DFT results

SmTiVFe10 (Imm2) by PBE -> E_form -0.1 eV atom⁻¹
Ag2PdH2 (I4/mmm) by LDA (remark: doubtful: it includes the strain energy of another functional's geometry) -> E_form 0.0 eV atom⁻¹
HfTiO2 (P321) by PBE (remark: doubtful: it includes the strain energy of another functional's geometry) -> E_form -2.6 eV atom⁻¹
Ga3AlN4 (Cm) by LDA -> E_form -1.0 eV atom⁻¹
BaCaRu2O6 (Amm2) by PBE -> E_form -1.7 eV atom⁻¹
MnFe7N2 (P4/mmm) by SevenNet-l3i5 (machine-learned potential) -> E_form -0.1 eV atom⁻¹
HfZrSe4 (P2_1/c) by PET-MAD-S 1.6 (machine-learned potential) -> E_form -1.4 eV atom⁻¹
MgCdZn2O4 (Cm) by SevenNet-0 (machine-learned potential) -> E_form -1.6 eV atom⁻¹